Calculated properties

Compound, Space group, Functional, ε_2^inter(3 eV), ε_2^inter(5 eV)
La2NF, R-3m, r²SCAN, 2.3, 5.8
AuPt₂Sc₂, P4/mbm, r²SCAN, 12, 9.1